DFT results

orthorhombic ScPtGa (Pnma) by LAK (remark: not checked against measurements) -> Sharvin conductance per unit area through the (111) plane 0.570 ×10¹⁵ S/m², mean ballistic G/A, averaged over all planes 0.546 ×10¹⁵ S/m²
orthorhombic Pd3Be (Cmcm) by r²SCAN (remark: not checked against measurements) -> Sharvin conductance per unit area through the (001) plane 0.540 ×10¹⁵ S/m², Sharvin conductance per unit area through the (100) plane 0.736 ×10¹⁵ S/m², Sharvin conductance per unit area through the (010) plane 0.575 ×10¹⁵ S/m², Sharvin conductance per unit area through the (110) plane 0.713 ×10¹⁵ S/m², Sharvin conductance per unit area through the (101) plane 0.700 ×10¹⁵ S/m², Sharvin conductance per unit area through the (011) plane 0.532 ×10¹⁵ S/m²
orthorhombic LuAlSi (Cmcm) by HSE06 (remark: not checked against measurements) -> Sharvin conductance per unit area through the (111) plane 0.455 ×10¹⁵ S/m², mean ballistic G/A, averaged over all planes 0.402 ×10¹⁵ S/m²